Calculated properties

formula & symmetry & system & method & calculated band gap [eV] \\
\hline
NiSeTe & P3m1 & -1% [0001] uniaxial strain & WC & 0.00 \\